Simulation summary

formula	space group	theory	remark	electron effective mass [m_0]
SnSi9	I-4	MS1	doubtful	0.27
GaBNP	P3m1	optB88-vdW	-	0.24
La2 Mg1 O4	Imma, no. 74	BEEF-vdW	-	0.50
K1 S1 Se1 Y1	R3m, no. 160	GGA-PBEsol	-	0.53
C1 N4 Zr2	P-3m1, no. 164	GGA-PBEsol	-	0.79
F6 Hg1 Zr1	R-3, no. 148	GGA-PBEsol	doubtful	0.83
TlAgSe	P4/nmm	GGA-PBEsol	doubtful: the gap is so narrow that the bands may be inverted	0.13
Bi3 F4 O4 Sb1	Cm, no. 8	rVV10	-	0.58